Compound	Space group	Functional	Formation energy [eV/atom]
OsCd2H6	Fm-3m, no. 225	r2SCAN	0.00